## NiPtO<sub>3</sub>(11-20) surface (R-3), 7.7 Å film
HSE06 results
remark: not the ground state
magnetic moment per atom: 0.27 Bohr magnetons per atom

## La2CuIn7 (P4mm), neutral In vacancy (site 3 of 5), 30-atom cell, from the pure elements
PBEsol results
formation energy: -0.32 eV

## CaZnGa3 (I-4m2)
r2SCAN+D4 results
average volume per atom: 18.8 Å3/atom

## ThSi2-type yttrium disilicide (I4<sub>1</sub>/amd), Mg-on-Si substitution (Mg<sub>Si</sub>), 1 in 20
HSE06 results
near-Fermi-level density of states (DOS, window half-width ≈ 0.4 eV): 0.344 states/eV per atom

## Ti<sub>2</sub>WB<sub>2</sub>, (100) slab, about 9 Å thick (on the ordered crystal's own axes), with Sc for the outermost Ti
optB86b-vdW results
near-Fermi-level density of states (DOS, window half-width ≈ 0.2 eV): 0.635 states/eV per atom

## Sc<sub>4</sub>TiN<sub>5</sub>(110) surface (I4/mmm), 4.4 Å film
r2SCAN results
near-Fermi-level density of states (DOS, window half-width ≈ 0.2 eV): 0.196 states/eV per atom

## Ga<sub>5</sub>PAs<sub>3</sub>Sb (Imm2)
HSE06 results
average electron effective mass: 0.07 m₀

## BaMgAuAg(11-20) surface (R3m), 9.5 Å film
HSE06 results
E<sub>vac</sub> − E<sub>F</sub>: 3.10 eV

## AlB2-type hafnium diboride, Fe-on-Hf substitution (Fe<sub>Hf</sub>), 1 in 8
r2SCAN results
remark: doubtful
energy of substitution: 3.97 eV

## magnesium oxide (Ibam), F-on-O substitution (F<sub>O</sub>) (site 1 of 3), 1 in 24
HSE06 results
remark: doubtful: it includes the strain energy of another functional's geometry
energy of substitution: 1.62 eV

## Hf<sub>2</sub>RuAu<sub>6</sub>(001) surface (C2/m), 18.5 Å film
PET-OMat-S (machine-learned potential) results
surface energy: 1.34 J m-2

## BaSr3S4 (P4/mmm), (110) surface, 15.2 Å film
BEEF-vdW results
E<sub>vac</sub> − E<sub>CBM</sub>: 2.17 eV

## zinc telluride (R-3m), nanosheet, 3 layers
mTASK results
ionization energy: 5.25 eV
measured: ZnTe (F-43m): ionisation energy = 5.79 eV

## Hf<sub>3</sub>ZrC<sub>4</sub> (Pm-3m), neutral antisite Zr on the Hf sublattice (Zr<sub>Hf</sub>), 64-atom cell, from the pure elements
HSE06 results
remark: doubtful: it includes the strain energy of another functional's geometry
formation energy: 0.10 eV

## LaScPd10Ge4 (C2/m)
r2SCAN results
density ρ: 9.332 g/cc
⟨d<sub>NN</sub>⟩: 2.511 angstrom
lattice constant a: 10.58 angstrom
unit-cell edge length b: 7.209 angstrom
c-axis length: 7.705 angstrom
cell angle beta (conventional cell): 111.2 deg

## YAlSi (P31m), neutral O in an interstitial position (O<sub>i</sub>), 27-atom cell
r2SCAN results
near-Fermi-level density of states (DOS, window half-width ≈ 0.4 eV): 0.368 states/eV per atom